Q: What does r²SCAN give for SrCa5Sn10 (Amm2)?
A: The near-Fermi-level density of states (DOS, window half-width ≈ 0.4 eV) is 0.367 states/eV per atom, the GH is 19.82 GPa, the Hill Young's modulus EH is 50.74 GPa, the energy of mixing ΔE_mix (reference states: Sr3Sn5 and Ca3Sn5, both in space group Cmcm) is 11.39 meV atom⁻¹, the Poisson's ratio νH in the Hill approximation is 0.280 and the vL (polycrystal) is 3.506 km s⁻¹.

Task: estimate the HSE result for Co2Ga2Sn (P-3m1).
Answer: near-Fermi-level density of states (DOS, window half-width ≈ 0.4 eV) 0.491 states/eV per atom, GH 63.93 GPa, Hill Young's modulus EH 167.7 GPa, elastic constant C11 237.0 GPa, elastic constant C12 106.5 GPa and elastic constant C13 88.11 GPa